Crystal & Space group & Theory & Tr(κ_L)/3 at 300 K [W/m·K] & Tr(κ_L)/3 at 300 K with zero isotopic mass variance [W/m·K] \\
\hline
MgZn₃O₄ & Pm3̄m, No. 221 & PET-MAD-S 1.6+D3(BJ) (machine-learned potential) & 16.39 & 16.66 \\